## otherwise hydrogen-terminated 4H-SiC(000-1) surface with steps one bilayer high, reaction CH3Cl(g) → CH3* + Cl* (dissociative adsorption) at two neighbouring atoms of a step's edge (bare Si and bare Si), 2.62 nm² surface cell
r²SCAN+rVV10 results
C-Si internuclear distance across the new bond in the optimized product structure: 1.89 Å
Cl-Si internuclear distance across the new bond in the optimized product structure: 2.12 Å